DFT results

Task: estimate the PBEsol result for InCuTiMg in No. 99 (remark: without LO-TO splitting).
Answer: ω_max(Γ) 241 1/cm

Task: estimate the PBEsol result for neutral antisite cadmium on the zinc sublattice (Cd_Zn) (site 1 of 3) in Zn3Cd2S3Se2 in No. 8 (supercell size: 30 atoms).
Answer: theoretical width of the largest electronic gap close to E_F 0.671 eV and theoretical highest occupied to lowest unoccupied eigenvalue gap 0.671 eV

Q: What does MS0 give for TaVO4 in No. 12?
A: The largest on-site spin moment is 1.827 Bohr magnetons.

Q: What does PBEsol give for a (001)-cut slab of Al8Rh2Fe (roughly 11 angstroms thick, using the ordered phase's crystallographic axes, outermost aluminum atoms replaced by silicon)?
A: The N(E) within ~0.2 eV of E_F is 0.464 states/eV per atom, the spin polarization P close to the Fermi level is -7.59 % and the largest on-site spin moment is 1.430 Bohr magnetons.

Q: What does PET-OMat-S (machine-learned potential) give for Co5Pt4Ni4 in I4/m?
A: The bulk modulus is 147 GPa.

Q: What does PBEsol+DMFT give for Co8Ru2ZrHf in No. 115?
A: The long-time d-shell moment in the paramagnet (maximum over sites) is 0.616 Bohr magnetons, the largest equal-time local magnetic moment of any d shell is 1.571 Bohr magnetons and the effective mass enhancement is 1.818.

Q: What does PBEsol give for a strontium-on-calcium substitution (Sr_Ca) (site 1 of 2) in SmCa4B3O10 in No. 8 (1 in every 8 substituted)?
A: The energy of substitution is 0.38 eV.

Q: What does HSEsol give for a (10-11) slab of AlZn4 in No. 166 (slab thickness = 9.6 Å)?
A: The work function φ is 4.19 eV.

Task: estimate the mBEEF result for a neutral indium vacancy defect (Vac_In) in In2Se5 in No. 87 (In-rich limit, 28-atom supercell) (remark: doubtful: it includes the strain energy of another functional's geometry).
Answer: formation energy E_f 3.98 eV

Task: estimate the LDA result for a neutral B vacancy in YZrB4 in P6/mmm (24-atom cell).
Answer: N(E) within ~0.4 eV of E_F 0.294 states/eV per atom

Task: estimate the r²SCAN result for a neutral zinc vacancy defect (Vac_Zn) in ZnSr3N in No. 221 (supercell size: 35 atoms).
Answer: N(E) within ~0.4 eV of E_F 0.692 states/eV per atom

Task: estimate the HSE06 result for a neutral sulfur vacancy defect (Vac_S) (site 1 of 4) in YKGeS4 in No. 4 (28-atom supercell, referenced to the pure elements) (remark: doubtful: it includes the strain energy of another functional's geometry).
Answer: formation energy E_f 1.86 eV

Task: estimate the PBEsol result for a neutral arsenic vacancy defect (Vac_As) (site 2 of 5) in Al3GaInAs5 in No. 8 (supercell size: 30 atoms).
Answer: theoretical highest occupied to lowest unoccupied eigenvalue gap 0.000 eV

Q: What does MS0 give for the (100) surface of TiVAs in P4/nmm (7.1 Å film)?
A: The N(E) within ~0.2 eV of E_F is 0.581 states/eV per atom.

Q: What does r²SCAN give for CoLa4Sb2 in No. 65?
A: The atomic volume is 29.9 A^3/atom.

Task: estimate the optB88-vdW result for the (100) surface of SrAu2Ag2 in I4/mmm (4.1 Å film) (remark: doubtful).
Answer: N(E) within ~0.2 eV of E_F 0.249 states/eV per atom

Q: What does PBEsol give for neutral antisite sodium on the tin sublattice (Na_Sn) in SnMnNa2Br6 in No. 146 (supercell size: 40 atoms)?
A: The total spin moment per cell is 19 Bohr magnetons and the largest on-site spin moment is 4.323 Bohr magnetons.

Task: estimate the PET-OMat-S (machine-learned potential) result for a neutral sulfur vacancy defect (Vac_S) (6-fold site) in CrMg6S8 in No. 225 (30-atom supercell, referenced to the pure elements).
Answer: formation energy E_f 1.17 eV

Task: estimate the GAM result for P substituting for O (next to 1 Ni and 3 Ti) in NiTi2O5 in Cmcm (1 in 30).
Answer: total spin moment per cell 11 Bohr magnetons and largest on-site spin moment 1.512 Bohr magnetons

Task: estimate the PBEsol result for a neutral calcium vacancy defect (Vac_Ca) (site 1 of 2) in Ca4Sr4Ba5 in No. 2 (supercell size: 26 atoms).
Answer: N(E) within ~0.4 eV of E_F 1.461 states/eV per atom

Task: estimate the PBEsol+DMFT result for FeNb3 in No. 123.
Answer: theoretical energy gap 0.00 eV

Q: What does vdW-DF2 give for YPo in No. 225?
A: The N(E) within ~0.4 eV of E_F is 0.746 states/eV per atom.

Q: What does rVV10 give for a sheet of PdP2S6 in C2 (1 layer)?
A: The theoretical energy gap is 0.72 eV.

Task: estimate the PBEsol result for a (100) slab of InMg2SrGe in No. 107 (slab thickness = 9.1 Å) (remark: doubtful).
Answer: N(E) within ~0.2 eV of E_F 0.405 states/eV per atom